When silicon-doped ZrO$_2$ in the polar Pca2_1 phase, Si on 6.25% of cation sites (biaxially strained (-2%) (001) film, one Zr$_{30}$Si$_2$O$_{64}$ special quasi-random supercell, monodomain state, direction 1 the long axis and direction 3 the polar axis, with P measured from fluorite) is calculated with PBEsol (remark: not checked against measurements), the stiffness matrix element C11 is 364 GPa, the stiffness matrix element C22 is 372 GPa, the stiffness matrix element C33 is 400 GPa, the stiffness matrix element C23 is 147 GPa, the stiffness matrix element C13 is 121 GPa and the stiffness matrix element C12 is 164 GPa.
We ran r2SCAN+rVV10 on one palladium atom on free-standing monolayer 1H-MoS$_2$ with one molybdenum vacancy (at the relaxed adatom position) (remark: this method missed its lab check) and found that its out-of-plane distance from the center plane of the sheet is 0.46 Å.
When a (111) superlattice of perovskite SrTiO3 and CaHfO3 (3 and 1 cation planes in turn, stress-free, space group R3, pseudocubic axes a ≤ b ≤ c) is calculated with PBEsol (remark: the same calculation in PBEsol on the r2SCAN+rVV10 structure missed its lab check), the ε$_∞$,aa is 5.55, the bb component of the electronic dielectric tensor is 5.56 and the ε$_∞$ (E ∥ c) is 5.55.
When the gas-phase dissociative ionization e⁻ + WHCl4 → WCl4⁺ + H + 2 e⁻ is calculated with r2SCAN-D4//ωB97X-D3(BJ) (remark: not checked against measurements), the reaction threshold energy from thermochemistry at 0 K is 9.89 eV.
We ran HSE06 on a near-interface Ga dangling bond backed by three N, Si$_3$N$_4$ on the polar faces of GaN (0.6 Å from the Si$_3$N$_4$/Ga-face GaN(0001) interface (interface 1), on the GaN side) (remark: one site in one model; a metastable level; the defect moves or rebonds away from this site; this method failed its lab check on Si and SiC) and found that its thermodynamic charge transition level ε(0/-1) referenced to the GaN valence band maximum is 2.22 eV.
When a Ga atom (bonded to 5 O; 3.85 Å from the defect) at an O vacancy holding one H (charge +1; as H on metal; the missing O was bonded to 3 Ga; nearest metals Ga at 1.7 Å, Ga at 1.9 Å, Ga at 2.1 Å, Ga at 3.3 Å and Ga at 3.4 Å) in Ga$_2$O$_3$ (amorphous) is calculated with LAK on r2SCAN geometries (remark: such values missed their lab check; a learned potential made the glass), the NQCC C_Q for Ga-71 is -26.0 MHz.
When an O atom (bonded to 4 Zn; 2.45 Å from the defect) at an O vacancy holding two H (charge 0; as two H on metals; the missing O was bonded to 1 In and 3 Zn; nearest metals Zn at 2.0 Å, Zn at 2.1 Å, In at 2.4 Å, Zn at 2.6 Å and Zn at 2.6 Å) in amorphous oxide of In and Zn in the atomic ratio 1:5 is calculated with r2SCAN (remark: not checked against measurements; a learned potential made the glass; with the core hole its sign may differ), the O 1s XPS binding energy shift (initial-state approximation) referenced to the mean of all O sites in the defect-free film is 0.11 eV and the O 1s binding energy shift without final-state effects, relative to the same atom in the absence of the defect is -0.26 eV.
When V_O–H complex near the a-Al$_2$O$_3$/a-InGaZnO$_4$ interface (1.4 Å from interface 2 on the amorphous Al$_2$O$_3$ side) is calculated with HISS (remark: one site in one model; shallow levels aren't counted; the passivant doesn't stay bonded at the defect; includes a wider rearrangement of the stack; its depth differs with its charge), the most stable defect charge state with the Fermi energy at the amorphous InGaZnO$_4$ valence-band edge is 3 e and the thermodynamically stable charge state for E$_F$ at the a-InGaZnO$_4$ CBM is 1 e.